DFT results

We ran DFT (r2SCAN) on HfPd12In3 (space group P4/mmm) and found that its Hf 5d PDOS per atom integrated over occupied states is 2.7, its hafnium 5d band centre (filled states only, Fermi level at zero) is -3.05 eV, its Pd 4d PDOS per atom integrated over occupied states is 9.3, its palladium 4d band centre (filled states only, Fermi level at zero) is -2.58 eV, its In 5s PDOS per atom integrated over occupied states is 1.1 and its indium 5s band centre (filled states only, Fermi level at zero) is -5.79 eV. When Cu3MgCr8Se16 (space group R3m) is calculated with DFT (r2SCAN), the bulk modulus B0 is 77 GPa. We ran r2SCAN+U shifted to the HSE06 gap on V₄MnMgO₁₂ (space group P1) and found that its calculated onset energy in excess of the band gap Eg is 0.08 eV, its direct absorption onset at α = 10 μm⁻¹ is 2.47 eV, its direct optical absorption coefficient α at λ = 589 nm is 0.00 per μm and its photovoltaic efficiency limit of a 0.5 μm film from direct optical transitions is 14.1 %. When Pt₁₂Mg₃Ge (space group P4/mmm) is calculated with DFT (r2SCAN), the Pt 5d PDOS at EF (states/eV/Pt atom) is 0.88, the Ge 4s PDOS at EF (states/eV/Ge atom) is 0.076 and the Ge 4p PDOS at EF (states/eV/Ge atom) is 0.17. We ran DFT (r2SCAN) on NaSi₂O₄(OH)·H₂O (space group Fdd2) and found that its m*h,b is 17 mₑ, its hole effective mass along the a axis is 23 mₑ and its mh* (∥ c) is 47 mₑ. We ran DFT (r2SCAN) on Al₃CuLa₂ (space group P6₃/mmc) and found that its mean Bader atomic volume of lanthanum is 23.3 Å3, its mean Bader atomic volume of copper is 20.7 Å3 and its mean Bader atomic volume of aluminum is 20.2 Å3. When WCoLaNaO₆ (space group P2₁) is calculated with r2SCAN+U shifted to the HSE06 gap, the refractive index n (λ → ∞) is 2.15, the clamped-ion dielectric permittivity ε(∞) is 4.61, the RI at 589 nm is 2.22, the Δn(λ → ∞) is 0.054, the birefringence at 589 nm is 0.063 and the reciprocal dispersive power is 22. When Zn₂CoSc (space group Cmcm) is calculated with DFT (r2SCAN), the site-averaged Co spin moment (incl. induced contributions) is 0.88 Bohr magnetons. We ran DFT (r2SCAN) on Zn₈Ag₃Ca (space group P3m1) and found that its Ca 3d PDOS at EF (states/eV/Ca atom) is 0.38, its Ag 4d PDOS at EF (states/eV/Ag atom) is 0.038 and its Zn 3d PDOS at EF (states/eV/Zn atom) is 0.006. We ran DFT (r2SCAN) on FeVTi₂ (space group P4/mmm) and found that its interband ε2 at 0.5 eV is 25, its interband ε2 at 0.75 eV is 19, its interband ε2 at 1 eV is 26, its interband ε2 at 1.25 eV is 34, its interband ε2 at 1.5 eV is 38 and its interband ε2 at 2 eV is 27. When P₄O₆S (space group P2₁/c) is calculated with r2SCAN+rVV10, the average Bader charge of P is 2.61 e, the average Bader charge of O is -1.57 e and the average Bader charge of S is -1.02 e. We ran r2SCAN+rVV10 on C₆H₄Cl₂N₂O (space group C2/c) and found that its mean Bader atomic volume of carbon is 8.3 Å3, its mean Bader atomic volume of hydrogen is 4.8 Å3, its mean Bader atomic volume of oxygen is 17.5 Å3, its mean Bader atomic volume of nitrogen is 14.2 Å3 and its mean Bader atomic volume of chlorine is 28.3 Å3. We ran DFT (r2SCAN) on GaRhTi₂ (space group P4/mmm) and found that its unscreened Drude ħω_p is 4.91 eV, its lowest bare plasma energy over all polarisations is 4.78 eV, its lowest plasmon energy is 15.33 eV, its −Re(ε)/Im(ε) at a wavelength of 633 nm is 0.13, its absorptance averaged over the solar spectrum in the opaque limit is 37 % and its luminous transmittance of a 10 nm thick film is 25 %. When CrRbCs₂O₄ (space group C2) is calculated with r2SCAN+U, the magnetic moment is 0.1 μB/atom. We ran r2SCAN+rVV10 on GaAgGeTe₄ (space group I4̄) and found that its Ag 4d PDOS per atom integrated over occupied states is 9.9, its normalized first moment of the occupied Ag 4d projected density of states about the VBM is -3.89 eV, its Ga 4s PDOS per atom integrated over occupied states is 1.2, its normalized first moment of the occupied Ga 4s projected density of states about the VBM is -7.09 eV, its Ga 4p PDOS per atom integrated over occupied states is 1.9 and its Ge 4s PDOS per atom integrated over occupied states is 1.4. We ran DFT (r2SCAN) on Ga₄Co₅Cr (space group P4/mmm) and found that its interband ε2 at 3 eV is 17 and its interband ε2 at 5 eV is 9.8.